Computed values

- (100)-oriented Si0.5Ge0.5 with a 2×1 surface whose dimer atoms each carry one H, etch step (*Ge)(*Si)Si(OH)2 + H2O(g) → (*Ge)Si(OH)3 + *SiH (H2O breaking the Si-Si back bond; once the site has reacted with 1 H2O), at the Si that starts bonded to O at 1.64, O at 1.65, Si at 2.36 and Ge at 2.41 Å, whose 2.36 Å bond breaks, 1.22 nm² cell: transition-state theory on rev-vdW-DF2//r2SCAN+rVV10 (remark: r2SCAN+rVV10 missed its lab check on barriers; one random arrangement of the alloy) log10 of the rate of crossing the barrier in s⁻¹ (from the gas at 1 Torr, per free site, 25 °C) -12.7, log10 of the rate of crossing the barrier in s⁻¹ (from the gas at 1 Torr, per free site, 250 °C) -6.5, log10 of the rate of crossing the barrier in s⁻¹ (from the gas at 1 Torr, per free site, 600 °C) -3.1, log10 of the rate constant of crossing the barrier in s⁻¹ (from the adsorbed state, 25 °C) -9.3, log10 of the rate constant of crossing the barrier in s⁻¹ (from the adsorbed state, 250 °C) -0.3, log10 of the rate constant of crossing the barrier in s⁻¹ (from the adsorbed state, 600 °C) 4.5
- CH3CHCH2 adsorbed on Si-terminated t-WSi2(112): optB88-vdW//rev-vdW-DF2 (remark: the same calculation in rev-vdW-DF2 missed its lab check on binding energies) harmonic free energy of adsorption at 10 Pa (200 °C) 0.04 eV, harmonic free energy of adsorption at 10 Pa (300 °C) 0.32 eV, harmonic free energy of adsorption at 10 Pa (400 °C) 0.59 eV